Simulation summary

Formula, Symmetry, Case, Method, Remark, Result
monoclinic ZrO2, -, "defect pair of interstitial O and Si at the Zr position (O_i–Si_Zr), charge -1, spin 1/2, about C1 symmetry, nucleus: O with 3 Zr at 2.09 to 2.15 Å, 2.66 Å from the atom with the most spin", PBEsol on HSE06 geometries, this charge is never the stable one, a_iso(¹⁷O) -6.40 MHz; A_dip(¹⁷O) (A∥ = A_iso + 2A_dip) -3.04 MHz; quadrupolar coupling constant χ of oxygen-17 0.83 MHz; Voronoi spin population of the atom 0.019 electrons
"F adsorbed on clean Au(100), coverage 5.9 nm⁻²", -, "removal of one surface atom as Au(g), 1.34 nm² surface cell", rev-vdW-DF2//r2SCAN+rVV10, not checked against measurements; an upper bound, "energy cost of removal at the easiest site found, with any ligands abstracted from the surface 3.59 eV"
Cu, Fm-3m, "brittle cleavage along a (111) sheet of Bi solutes occupying Cu lattice sites, Γ_Bi = 18.09 nm⁻² (1 per primitive 2D cell), cell charge q = 0, cleaved between atomic planes spaced by 2.06 Å", r2SCAN+rVV10 on r2SCAN geometries, not checked against measurements; the guests by themselves already part the crystal, "change in rigid work of separation per Bi atom relative to the pure crystal -0.77 eV; maximum traction under rigid separation (estimated at the r2SCAN peak-traction opening) 7.15 GPa; peak traction change Δσ_max/σ_max,0 relative to the pure crystal (estimated at the r²SCAN peak opening) -70.2 %"
HfSi2, Cmcm, "isolated [001] wire in vacuum, 0.58 nm in diameter,, modeled as a periodic Hf2Si4 cell of 6 atoms", r²SCAN, its moments are unsure; another spin state competes, max. site magnetic moment 0.00 μ_B
AuAl2, Fm-3m, "Nb diffusing by the vacancy mechanism, Al-site substitutional–vacancy pair, vacancy also on the Al site", r²SCAN, this method missed its lab check, activation energy of diffusion at a fixed vacancy concentration 1.04 eV
α-cristobalite SiO2(101) with 4.9 single silanols per nm², -, "O atom (in C4H10O2Sb; bonded to C and Sb) of the adsorbed product of the step O-H* + Sb(OEt)3 → O-Sb(OEt)2* + EtOH, coverage 0.61 per nm²", r2SCAN on r2SCAN+rVV10 geometries, "the product may have lower forms; less sure, as electrons probably drifted into a level that the hole pulls down", "Bader charge of O with the core hole (hole charge included) -0.70 e; number of electrons gained by the adsorbate on core-hole formation from Bader analysis, which overestimates the charge transfer 0.13"
beta-Ga2O3, C2/m, "vacancy of Ga next to interstitial H, on the Ga site with 4 O neighbours at a mean 1.84 Å, net spin 2 μB at charge +2 and 1 μB at charge +1", HISS, "the same atoms are lower as another defect; the carrier changes its orbital on the way; one vibration describes it poorly; such barriers missed their lab check, and real ones can be far lower", classical electron capture barrier at charge +2 from the configuration coordinate diagram 0.17 eV; electron capture barrier from Marcus theory (initial charge state +2) 0.24 eV
amorphous In-Ga-Zn oxide (In:Ga:Zn = 1:1:4), -, "O atom (bonded to 1 In, 2 Ga and 1 Zn; 2.58 Å from the defect) at interstitial H (charge +1; as a hydroxyl; nearest metals Zn at 2.4 Å, Ga at 2.4 Å, Zn at 2.6 Å, In at 2.7 Å and Ga at 2.8 Å)", LAK on r2SCAN geometries, such values missed their lab check; a learned potential made the glass; includes a lasting rearrangement of the glass, ¹⁷O quadrupole coupling constant (C_Q) -2.12 MHz